r²SCAN+rVV10 predicts that Y2Ni3ZnGe4 (P-4m2) has a theoretical electronic band gap of 0.0 eV.
TPSS gives L12 TiPt₃ (#221) (+1% uniaxial deformation along [001], cell otherwise fixed) a theoretical electronic band gap of 0.0 eV.
HSE predicts that monoclinic Co₆PtNi (#12) (+2.4% uniaxial deformation along [100], cell otherwise fixed) has a theoretical electronic band gap of 0.0 eV.
HSE gives orthorhombic Ta₂NbW₅ (#69) a theoretical electronic band gap of 0.0 eV.